Calculated properties

Formula, Space group, System, Theory, Remark, Result, experimental value
α-Gd2S3, -, -, "a learned potential, on slabs that it relaxed and DFT didn't", -, "⟨γ⟩_Wulff (MLIP-relaxed slabs, not DFT-relaxed) 0.96 J/m^2; surface area share of the dominant form in the equilibrium morphology (slabs relaxed by ML potential, not DFT) 32 %; Wulff shape flatness (MLIP-relaxed slabs, no DFT relaxation) 1.07; equilibrium morphology elongation (slabs optimised with an ML potential, not with DFT) 1.05; Wulff shape sphericity (MLIP-relaxed slabs, no DFT relaxation) 0.93", -
MnPdGe(30-32) surface, P-62m, -, r²SCAN, -, surface energy 1.09 J/m^2, -
CoAg6Al2, I4/mmm, -, r²SCAN, the magnetic order is undecided, "largest local moment 0.84 Bohr magnetons; spontaneous magnetization 0.06 T; magnitude of the spin polarization at the Fermi level 4 %; lowest energy among non-FM spin configurations, referenced to FM -1 meV per magnetic atom", -
Na2BiSbO6(1 1 0) surface, P21/c, -, r²SCAN, may be polar, surface energy 1.15 J/m^2, -
Al8VMo3N16H8, P63/mmc, -, r²SCAN, -, volumetric mass density 3.84 g cm⁻³; formation energy ΔE_cp relative to the most competing phases 93 meV/atom; cohesive energy 4.99 eV per atom; DOS at the Fermi level 0.05 per eV per atom, -
G-phase Hf6Ni16Ge7, -, -, r²SCAN, -, average volume per atom 13.1 A^3/atom, -
Zn(OH)Cl(0 0 1) surface, Pbca, -, r²SCAN, -, ionization potential (IP) 6.90 eV, -
CsPbF3, Cmcm, -, HSE, -, calculated direct band gap 5.13 eV; calculated band gap with SOC 4.32 eV; volumetric mass density 5.43 g cm⁻³; formation energy ΔE_cp relative to the most competing phases 6 meV/atom, CsPbF3 (Pm-3m): density = 6 g/cm³
Bi2Ge3Se6, Cm, -, r2SCAN+D4, -, average volume per atom 25.9 A^3/atom, -
Al15Ti8O36(AsO4), Pm, -, HSE, -, average volume per atom 10.3 A^3/atom, -
Li2MgO2, P42/nmc, -, HSE, -, calculated bandgap 5.83 eV, -
NbMoC(0001) surface, P3m1, -, r²SCAN, -, surface energy 2.66 J/m^2, -
Zn12As7Te2, Cm, -, r²SCAN, -, E_form -0.26 eV per atom, -
Be2PoTe, P-4m2, -, HSE, -, calculated direct band gap 2.36 eV; calculated band gap with SOC 1.41 eV; volumetric mass density 6.25 g cm⁻³; formation energy ΔE_cp relative to the most competing phases 6 meV/atom, -
Mg5Ag, P-6m2, (10-10) surface, RPBE, -, chlorine adsorption energy calculated with the RPBE functional -1.77 eV; adsorption energy of OH calculated with the RPBE functional -1.36 eV; relative adsorption energy E_ad(Cl) − E_ad(OH) at the RPBE level -0.41 eV, -
GeAs, R3m, -, rev-vdW-DF2, -, magnetic moment per atom 0.00 μB per atom, -
BaTi6O13, P-1, -, "the study of doping limits (r2SCAN, against HSE06's band edges)", -, n-type doping limit (E_CBM − E_F) 0.13 eV; p-type pinning energy relative to the VBM 1.80 eV, -
LiAlNb2Se4Cl3, R3, -, optB86b-vdW, -, E_form -1.29 eV per atom, -
Hg3Ti6N4, R-3m, -, GGA-PBEsol, -, average volume per atom 13.0 A^3/atom, -
Hf2TaOs4In, P4/mmm, -, DFT-LDA, -, G 128 GPa; Young's modulus E 332 GPa, -
Pd2Pt5Hg2Bi4Te2(0001) surface, R-3m, -, RPBE, -, oxygen adsorption energy calculated with the RPBE functional 2.22 eV; adsorption energy of OOH calculated with the RPBE functional 4.09 eV; relative adsorption energy E_ad(O) − E_ad(OOH) at the RPBE level -1.87 eV, -
Mg2Zr2N, P-3m1, -, r²SCAN, -, incompressibility 83 GPa, -
La6Nd4Ir23, P-3m1, -, r²SCAN, -, volumetric mass density 15.70 g cm⁻³; formation energy ΔE_cp relative to the most competing phases 4 meV/atom; DOS at the Fermi level 0.75 per eV per atom, -
Pd5PbAs, P4/mmm, -, r²SCAN, -, E_form -0.37 eV per atom, -
Bi4Si3S12, I-43d, -, r²SCAN, -, E_form -0.45 eV per atom, -
Dy5Lu3Ir2Ga2, F-43m, -, r²SCAN, -, average volume per atom 24.3 A^3/atom, -
Pb2HfO6, Pbcn, -, HSE, -, E_form -1.69 eV per atom, -
LiMgPt2, Fm-3m, "point defect V_Mg^0, Mg-rich conditions", r²SCAN, -, E_f 3.08 eV, -
Hf3GeSi2O12, C2/c, point defect Ni_i, "the study of a defect (r2SCAN, against HSE06's band edges)", -, "defect formation energy E_f (E_F at midgap, most favorable chemical potentials) 3.85 eV; mid-gap formation enthalpy ΔH_f of the Ni interstitial (Δμ_Ni = 0 relative to the element) 3.78 eV", -
Ba3HfTi2N6, P4/nmm, -, r²SCAN, -, G 47 GPa; Young's modulus E 122 GPa, -
LiZn2AlS4, Pc, -, r2SCAN+rVV10, -, E_form -1.21 eV per atom, -
B11C3N10, P-6m2, -, HSE, -, calculated bandgap 1.62 eV, -